First-principles data

Calculations on Al₂(CN₂)₃ (R-3c) (calculated at 300 K) with r²SCAN yield a κ_ph ∥ a of 12 W m⁻¹ K⁻¹, a lattice thermal conductivity along the b axis of 12 W m⁻¹ K⁻¹ and a c-axis phonon thermal conductivity k_ph of 18 W m⁻¹ K⁻¹.
With r2SCAN + SOC, we obtain for positive charge carriers (holes) in Mg₂ZnO₃ (P-3m1) a (S²σ/τ)_max at T = 300 K of 16 ×10¹⁰ W/(m K² s), a (S²σ/τ)_max at T = 600 K of 48 ×10¹⁰ W/(m K² s) and a (S²σ/τ)_max at T = 900 K of 73 ×10¹⁰ W/(m K² s).
Calculations on the 2p core orbital of magnesium in wurtzite-stannite Cu₂MgSiS₄ (reference: magnesium, in space group 194) with r²SCAN yield a binding energy below the valence band edge of 50.68 eV, a core-level binding energy shift of 1.18 eV, a ΔBE (initial-state contribution) of -0.12 eV and a screening contribution to ΔE_B of 1.31 eV.
With HSE06 + SOC, we obtain for mobile electrons in Ag₂GeTe₃ (Cmc2₁) a thermopower at 900 K for a doping level of 1e+18 cm⁻³ of -113 uV/K, a thermopower at 900 K for a doping level of 1e+19 cm⁻³ of -327 uV/K, a thermopower at 900 K for a doping level of 1e+20 cm⁻³ of -228 uV/K and a thermopower at 900 K for a doping level of 1e+21 cm⁻³ of -97 uV/K.
Calculations on ordered HfSe₁.₅S₁.₅ (Pm) with r2SCAN and r2SCAN+rVV10 yield a largest ω_LO among the polar modes of 524 cm-1.
Calculations on Ta2GaC MAX phase (P63/mmc) with PBEsol + SOC yield a Drude plasma energy of 4.8 eV, an RMS Fermi speed of 0.54 ×10⁶ m/s, a N(E_F) for both spins of 0.42 per eV per atom, an EPC constant λ of 0.41, a transport electron-phonon coupling constant of 0.43 and a median phonon energy weighted by α_tr²F(ω)/ω of 18 meV.
With HSE06 + SOC, we obtain for mobile electrons in La₂TiO₅ (Pnma) a thermopower at 900 K for a doping level of 1e+18 cm⁻³ of -774 uV/K, a thermopower at 900 K for a doping level of 1e+19 cm⁻³ of -576 uV/K, a thermopower at 900 K for a doping level of 1e+20 cm⁻³ of -378 uV/K and a thermopower at 900 K for a doping level of 1e+21 cm⁻³ of -189 uV/K.
Calculations on CrSbO₄ (Cmmm) with r2SCAN+U and HSE06 yield a static dielectric constant of 10.
Calculations on NiPSe₃ (C2/m) with r2SCAN+rVV10 and PBEsol+U yield a vibrational frequency with the highest IR intensity of 436 cm-1, an intensity of the strongest IR band of 192 km/mol, an IR intensity summed over all modes of 527 km/mol and a largest ω_LO among the polar modes of 446 cm-1.
Calculations on PbLa3VO8 (Cmcm) with r²SCAN yield a static dielectric constant of 18.
Calculations on AgBi₂F₁₂ (P-1) with r2SCAN+rVV10 and HSE06 yield a static dielectric constant of 6.
With r2SCAN+rVV10, we obtain for PaOI₂ (R3m) (calculated at 600 K) a κ_L ∥ a (within one 100 nm grain) of 3.4 W m⁻¹ K⁻¹, a κ_L along b in a single 100 nm grain of 3.4 W m⁻¹ K⁻¹ and a c-axis lattice thermal conductivity of a single 100 nm grain of 0.34 W m⁻¹ K⁻¹.
With r²SCAN, we obtain for Ca₂Al₂SiO₇ (P2₁) a frequency of the most intense Raman mode of 611 cm-1, a strongest Raman peak area as % of total spectral area of 27, a scattering efficiency of the strongest Raman line of 21 ×10⁻⁹ per cm per sr, a Raman efficiency summed over all modes of 79 ×10⁻⁹ per cm per sr and a mean ε_∞ of 2.83.
With r²SCAN, we obtain for Y₃NiAlS₇ (P6₃) a ΔE_f of -1.9 eV/atom.
With r2SCAN + SOC, we obtain for electrons in Ag2TeSe2S (Cc) (remark: The undoped crystal's own electrons and holes change the coefficient by 10 μV/K or more up to 10¹⁹ per cm³ at 900 K, and the second set's often at heavier doping and lower temperature too. Those values hang on the gap, and on giving electrons and holes the same relaxation time. r2SCAN usually makes a gap too narrow. HSE06 gives these bands a gap of 1.24 eV) a thermopower at 900 K for a doping level of 1e+18 cm⁻³ of -122 uV/K, a thermopower at 900 K for a doping level of 1e+19 cm⁻³ of -432 uV/K, a thermopower at 900 K for a doping level of 1e+20 cm⁻³ of -292 uV/K and a thermopower at 900 K for a doping level of 1e+21 cm⁻³ of -122 uV/K.
Calculations on Rb₂CrO₄ (Pnma) with r²SCAN yield a Rb root mean square displacement (1D RMSD) at 0 K of 0.053 angstrom, a Cr root mean square displacement (1D RMSD) at 0 K of 0.045 angstrom and an O root mean square displacement (1D RMSD) at 0 K of 0.076 angstrom.
With r2SCAN + SOC, we obtain for holes in CaAs (P-62m) (remark: The undoped crystal's own electrons and holes change the coefficient by 10 μV/K or more up to 10¹⁹ per cm³ at 300 K, up to 10²⁰ at 600 K and up to 10²⁰ at 900 K, and the second set's often at heavier doping and lower temperature too. Those values, of which some even have their sign reversed, hang on the gap, and on giving electrons and holes the same relaxation time. r2SCAN can close a real gap. HSE06 gives these bands a gap of 0.27 eV) a thermopower at 900 K for a doping level of 1e+18 cm⁻³ of -140 uV/K, a thermopower at 900 K for a doping level of 1e+19 cm⁻³ of -131 uV/K, a thermopower at 900 K for a doping level of 1e+20 cm⁻³ of -11 uV/K and a thermopower at 900 K for a doping level of 1e+21 cm⁻³ of 79 uV/K.
With r2SCAN+rVV10 and r2SCAN, we obtain for ordered CdTe₀.₈₇₅Se₀.₁₂₅ (F-43m) an electron Fröhlich parameter α_e of 0.306, a polaron binding energy for electrons of 6.5 meV, a polaron-renormalized electron effective mass of 0.099 m_0, a Fröhlich polaron coupling constant for holes of 0.740, a polaron binding energy for holes of 16 meV and a m_pol (holes) of 0.72 m_0.
Calculations on CaAl₂Si₂O₈ (P-3c1) (calculated at 600 K) with r²SCAN yield a 100 × F_cubic/F_harmonic at classical thermal displacements of 19, a four-phonon share of heat-carrying phonon scattering in per cent of 12 and a percent of lattice heat conduction due to interband phonon tunneling of 13.
With r²SCAN, we obtain for BaTi2F10 (C2/c) (at 300 K) a κ_L ∥ a (within one 100 nm grain) of 1.3 W m⁻¹ K⁻¹, a κ_L along b in a single 100 nm grain of 0.78 W m⁻¹ K⁻¹ and a c-axis lattice thermal conductivity of a single 100 nm grain of 1.4 W m⁻¹ K⁻¹.
Calculations on BaGa₂Sb₂O₇ (R32) with r²SCAN yield a first moment of the normalized barium partial phonon density of states of 87 cm-1, a first moment of the normalized gallium partial phonon density of states of 254 cm-1, a first moment of the normalized antimony partial phonon density of states of 163 cm-1 and a first moment of the normalized oxygen partial phonon density of states of 422 cm-1.
Calculations on HfO2 (Pbca) (at 600 K) with r²SCAN yield a lattice component of thermal conductivity (κ_l) of 5.4 W m⁻¹ K⁻¹, a lattice thermal conductivity κ_l in the absence of isotopic disorder of 5.4 W m⁻¹ K⁻¹, a lattice contribution to the thermal conductivity with 100 nm grains of 4.4 W m⁻¹ K⁻¹, a thermal diffusivity due to phonons of 1.6 mm²/s, an isochoric heat capacity Cv of 3.31 MJ/(m³ K) and a heat-capacity-weighted mean anharmonic linewidth relative to frequency (%) of 3.4.
Calculations on K6Pb2O5 (P-1) with r²SCAN (remark: without LO-TO splitting) yield a highest phonon wavenumber at q = 0 (without LO–TO splitting) of 501 cm-1.
With r2SCAN and HSE06, we obtain for 6H-Ba₃ErRu₂O₉ a vibrational frequency with the highest IR intensity of 604 cm-1, an intensity of the strongest IR band of 4148 km/mol, an IR intensity summed over all modes of 16530 km/mol and a largest ω_LO among the polar modes of 733 cm-1.